DFT results

At the r2SCAN+rVV10 shifted to the HSE06 gap level, HgPSeS₂ in P1̄ shows a refractive index (589 nm, 11° from c) of 2.56, a principal refractive index at 589 nm approximately along b* of 2.79 and an index of refraction at 20° to the a-axis for a wavelength of 589 nm of 3.10.
At the r2SCAN shifted to the HSE06 gap level, CaCuO₂ in P2₁/m shows an index of refraction at 34° to the a-axis for a wavelength of 589 nm of 1.87, a refractive index (589 nm, 48° from c) of 2.12 and a b-axis refractive index at 589 nm of 3.23.
According to r2SCAN shifted to the HSE06 gap, SrCuZn₂F₈ in Cmmm has a refractive index n_a at 589 nm of 1.48, a b-axis refractive index at 589 nm of 1.43 and a c-axis refractive index at 589 nm of 1.49.
According to r2SCAN shifted to the HSE06 gap, K₃Sb(NO₃)₃F₃ in Cmc2₁ has a refractive index n_a at 589 nm of 1.66, a b-axis refractive index at 589 nm of 1.56 and a c-axis refractive index at 589 nm of 1.57.
At the r2SCAN+rVV10 shifted to the HSE06 gap level, Cs2Pb2SeS2 in C2/m shows a refractive index (589 nm, 10° from c) of 2.68, a b-axis refractive index at 589 nm of 2.94 and an index of refraction at 21° to the a-axis for a wavelength of 589 nm of 3.48.
According to r2SCAN shifted to the HSE06 gap, LaGdZn₂Sb₂O₂ in P4mm has an index of refraction at 589 nm for light polarized perpendicular to the c-axis of 3.82 and a c-axis refractive index at 589 nm of 3.63.
According to r2SCAN+rVV10 shifted to the HSE06 gap, Cs₃Pm₃PaS₈ in R3̄m has an index of refraction at 589 nm for light polarized perpendicular to the c-axis of 2.23 and a c-axis refractive index at 589 nm of 2.05.
At the r2SCAN shifted to the HSE06 gap level, Ba₂RuO₅ in I4mm shows an index of refraction at 589 nm for light polarized perpendicular to the c-axis of 2.30 and a c-axis refractive index at 589 nm of 2.25.